Computed values

HSE06 hybrid DFT predicts that Cr on Mo's site beside an adatom of H in free-standing monolayer 2H-MoSe2 (remark: the same atoms are lower as another defect; such sites, shapes and spins missed their lab check) has a d_NN(Cr–Se), q = +1 of 2.43 angstrom, a net Bader charge of Cr in the +1 charge state of 1.07 e, a d_NN(H–Se), q = +1 of 1.48 angstrom, a H height above the top atomic layer in charge state +1 of 1.28 angstrom, a net Bader charge of H in the +1 charge state of -0.01 e and a d_NN(Cr–Se), q = 0 of 2.42 angstrom.